CsRbS (F-43m, no. 216) / r2SCAN / net moment: 0.00 μB per atom